Computed values

Crystal, Case, Theory, Remark, Lower limit of log10 of the uptake rate on TiN(100) over that on SiO2 (150 °C), Lower limit of log10 of the uptake rate on TiN(100) over that on SiO2 (250 °C), Lower limit of log10 of the uptake rate on TiN(100) over that on SiO2 (350 °C), Upper limit of log10 of the uptake rate on TiN(100) over that on SiO2 (150 °C), Upper limit of log10 of the uptake rate on TiN(100) over that on SiO2 (250 °C), Upper limit of log10 of the uptake rate on TiN(100) over that on SiO2 (350 °C)
bare TiN(100) vs. amorphous SiO2 (4.1 OH nm⁻²), "initial uptake of bis(cyclopentadienyl)ruthenium after the inhibitor bis(dimethylamino)dimethylsilane (100 Pa; a full layer wherever it stays), under 10 Pa of precursor", transition-state theory on r2SCAN+rVV10 (no better than guessing on published processes), "this method missed its lab check on sticking probabilities; first steps on ideal surfaces, not a film's selectivity; one patch of a glass that a learned potential made; the limits are for a further step that takes 1 s or no time; the slab has a lower form; this approach missed its lab check on selectivity; uptake on SiO2 may be too high; uptake on TiN(100) is rough", 9.5, 7.5, 10.0, 12.8, 10.2, 14.1